Calculated properties

Calculations on HfZr4C2O3 (R-3m, rhombohedral) with SevenNet-0 (machine-learned potential) yield a modulus of rigidity (Hill average) of 43.33 GPa, an isotropic Young's modulus in the Voigt–Reuss–Hill (VRH) scheme of 121.2 GPa, an elastic stiffness constant C11 of 305.2 GPa, an elastic stiffness constant C12 of 185.7 GPa, an elastic stiffness constant C13 of 149.5 GPa and an elastic stiffness constant C33 of 235.7 GPa. With DFT (r2SCAN), we obtain for cubic ScN a modulus of rigidity (Hill average) of 168.8 GPa, an isotropic Young's modulus in the Voigt–Reuss–Hill (VRH) scheme of 401.2 GPa, an elastic stiffness constant C11 of 422.4 GPa, an elastic stiffness constant C12 of 110.7 GPa and an elastic stiffness constant C44 of 178.0 GPa.